According to r2SCAN+rVV10, Mo2V2O11 (C2/m) has a magnetic moment per atom of 0.0 μB/atom. At the r2SCAN level, Co3Fe (P4/mmm) shows a magnetic moment per atom of 2.1 μB/atom. According to r2SCAN+rVV10, PbEuSr2O (P4/mmm) has a magnetic moment per atom of 0.0 μB/atom. According to r2SCAN, KNb2O5 (P21/m) has a magnetic moment per atom of 0.0 μB/atom. At the r2SCAN level, Li2BeO2 (I-42d) shows a magnetic moment per atom of 0.0 μB/atom. At the r2SCAN level, RhEuSb (Pnma) shows a magnetic moment per atom of 0.0 μB/atom. According to r2SCAN, CuRuCe (Pnma) has a magnetic moment per atom of 0.0 μB/atom. According to PBE, InKS2 (I-42d) has a magnetic moment per atom of 0.0 μB/atom.